compound; symmetry; theory; remark; formation energy [eV per atom]
Ti2Ni4InGa; P4/mmm; DFT (LDA); -; -0.3
La2Pt2Pd2P3; I-4m2; AM05; doubtful: it includes the strain energy of another functional's geometry; -1.2
Mn3Pd4; C2/m; DFT (r2SCAN); not the ground state; -0.4
Ca2MoO4; I4/mmm; DFT-PBEsol; -; -2.6
Mn5Pd; P-3m1; DFT-PBEsol; doubtful; 0.1
La6GePb2; Amm2; vdW-DF3-opt2; doubtful: it includes the strain energy of another functional's geometry; -0.5
NiAgGe2; P21/m; hybrid DFT (HSE06); -; 0.0
Mg3ZnIn2P2N8; P1; DFT-PBEsol; -; -0.7